{"formula": "alpha2-Ti3Al", "xc": "DFT (r2SCAN)", "a [Å]": 5.749, "c-axis length [Å]": 4.629, "measured": "a = 5.77, c = 4.62 Å (DO19)"}
{"formula": "MgHOF", "sg": "Pnma, no. 62", "case": "substitutional P impurity at the O site, substitution level 1/8", "xc": "hybrid DFT (HSE06)", "a [Å]": 10.30, "b [Å]": 3.092, "c-axis length [Å]": 4.983, "mean dopant–nearest-neighbour distance [Å]": 1.385, "atomic volume change ΔΩ/Ω0 [%]": 9.403}
{"formula": "Zn5SSe3Te", "sg": "R3m, no. 160", "case": "substitutional Br impurity at the S site, substitution level 1/4", "xc": "DFT (r2SCAN)", "a [Å]": 4.079, "c-axis length [Å]": 49.51, "mean dopant-site bond length (CN = 4) [Å]": 2.729, "atomic volume change ΔΩ/Ω0 [%]": 2.461}
{"formula": "Hf4Ru7Ge6", "sg": "Im-3m", "case": "Y substituting for Hf, 1 in 8", "xc": "DFT (r2SCAN)", "a [Å]": 8.131, "mean dopant-site bond length (CN = 12) [Å]": 2.937, "atomic volume change ΔΩ/Ω0 [%]": 0.977}
{"formula": "Sc5Al3N8", "sg": "P-4", "case": "C substituting for N (next to 2 Al and 2 Sc), 1 in 16", "xc": "hybrid DFT (HSE06)", "a [Å]": 4.719, "c-axis length [Å]": 9.281, "mean dopant-site bond length (CN = 4) [Å]": 2.092, "atomic volume change ΔΩ/Ω0 [%]": 0.992}
{"formula": "UReB3", "sg": "P63/mmc, no. 194", "case": "substitutional Sr impurity at the U site, substitution level 1/6", "xc": "DFT (r2SCAN)", "a [Å]": 5.095, "c-axis length [Å]": 5.104, "mean dopant-site bond length (CN = 12) [Å]": 2.721, "atomic volume change ΔΩ/Ω0 [%]": 1.464}
{"formula": "PdTeO3", "sg": "P21/m, no. 11", "xc": "r2SCAN+rVV10", "a [Å]": 3.885, "b [Å]": 6.245, "c-axis length [Å]": 6.397, "density [g/cm3]": 6.190, "mean nearest-neighbour distance [Å]": 1.929, "angle β between the conventional lattice vectors a and c [degrees]": 102.9}
{"formula": "Heusler FeCo2Ga", "case": "substitutional Hf impurity at the Ga site, x_Hf = 12.5%", "xc": "DFT (PBEsol)", "a [Å]": 5.699, "mean dopant-site bond length (CN = 8) [Å]": 2.516, "atomic volume change ΔΩ/Ω0 [%]": 2.092}
{"formula": "In3GaTe4", "sg": "Cmmm, no. 65", "case": "substitutional Pb impurity at the Ga site, substitution level 1/4", "xc": "DFT (r2SCAN)", "a [Å]": 8.787, "b [Å]": 12.33, "c-axis length [Å]": 4.387, "mean dopant-site bond length (CN = 6) [Å]": 3.180, "atomic volume change ΔΩ/Ω0 [%]": 1.970}
{"formula": "CaIr2Sn2", "sg": "Cmme", "case": "Zr substituting for Ca, 1 in 6", "xc": "DFT (r2SCAN)", "a [Å]": 6.132, "b [Å]": 6.155, "c-axis length [Å]": 11.15, "mean dopant-site bond length (CN = 16) [Å]": 3.401, "atomic volume change ΔΩ/Ω0 [%]": -1.845}
{"formula": "Sc2GaAlN4", "sg": "Pm, no. 6", "case": "substitutional Zn impurity at the Ga site, substitution level 1/4", "xc": "hybrid DFT (HSE06)", "a [Å]": 4.595, "b [Å]": 3.303, "c-axis length [Å]": 6.676, "mean dopant-site bond length (CN = 4) [Å]": 2.097, "atomic volume change ΔΩ/Ω0 [%]": 0.953}
{"formula": "CrNi7", "sg": "P-6m2, no. 187", "case": "substitutional Co impurity at the Ni site (site 3 of 3), substitution level 1/21", "xc": "DFT (PBEsol)", "a [Å]": 4.914, "c-axis length [Å]": 3.994, "mean dopant-site bond length (CN = 12) [Å]": 2.446, "atomic volume change ΔΩ/Ω0 [%]": -0.092}